| Crystal | Symmetry | Case | Theory | Remark | Surface energy σ [J m-2] |
|---|---|---|---|---|---|
| V5SiC2 | Immm | (013) surface | r2SCAN | - | 2.71 |
| MnFe4 | Fmmm, #69 | (010) facet | r2SCAN | - | 2.06 |
| RbAu3Ga2 | Pnma, #62 | (310) facet | r2SCAN | - | 0.62 |
| ZnAlAsS | Pmn21, #31 | (010) facet | r2SCAN+rVV10 | - | 0.59 |
| TiNbSbO6 | Cc, #9 | (11-1) facet | r2SCAN | - | 0.86 |
| ζ-Cu10Sn3 | P63/m, #176 | (11-22) facet | r2SCAN | - | 1.18 |
| Sc4V2O9 | P-3c1, #165 | (0001) facet | r2SCAN | - | 1.45 |
| pyrochlore Y2Zr2O7 | - | (110) facet | r2SCAN+rVV10 | - | 1.54 |
| MoAlGe | P3212, #153 | (10-10) facet | r2SCAN | - | 1.96 |
| Mg3Au6Cd | P21/m, #11 | (010) facet | r2SCAN | - | 0.88 |
| TaPt | P4/mmm, #123 | (101) facet | r2SCAN | - | 2.35 |
| Zr6NiSn2 | P-62m | (20-21) surface, no spin | r2SCAN | - | 1.73 |
| TiTcGa | I4mm | (103) surface | r2SCAN | may be polar | 2.20 |
| Cu15Zn4In | P4/mmm, #123 | (112) facet | r2SCAN | - | 1.49 |
| TiW3 | Immm, #71 | (110) facet | r2SCAN | - | 3.43 |
| YNiSn | Pnma, #62 | (201) facet, nonmagnetic calculation | r2SCAN | - | 1.31 |
| Ti2CuIn | P4/mmm | (101) surface | r2SCAN+rVV10 | - | 1.78 |
| ZrTi2O | Cmmm, #65 | (021) facet | r2SCAN | - | 1.99 |
| YSe2 | Immm, #71 | (010) facet | r2SCAN+rVV10 | - | 0.50 |
| Ba8Sr7Bi8MgIn8O48 | P1 | (10-1) surface | r2SCAN | - | 1.05 |
| TiIrGe | Pnma, #62 | (112) facet | r2SCAN | - | 1.67 |
| Sr3PbCl8 | I4/mmm, #139 | (112) facet | r2SCAN | - | 0.22 |
| Zr2Fe3Ge | P63/mmc | (10-11) surface | r2SCAN | - | 2.29 |
| CaZnO2 | Pnma, #62 | (001) facet | r2SCAN | - | 1.37 |
| KBiP2S6 | P21 | (10-2) surface | r2SCAN+rVV10 | - | 0.32 |
| Li3PS4 | Pmn21, #31 | (010) facet | r2SCAN | - | 0.27 |
| MgCu2Ga3 | Immm, #71 | (112) facet | r2SCAN | - | 1.02 |
| Cd3BeSe4 | I-42m, #121 | (102) facet | r2SCAN | - | 0.38 |
| Ni3IrGe4 | Pm | (10-1) surface, no spin | r2SCAN | - | 1.56 |
| Sc6TcPd5 | Cmmm, #65 | (100) facet | r2SCAN | - | 1.45 |
| LuGaO3 | P63cm, #185 | (21-30) facet | r2SCAN | - | 1.17 |
| TaCo2B2 | C2/m, #12 | (31-1) facet | r2SCAN | - | 2.44 |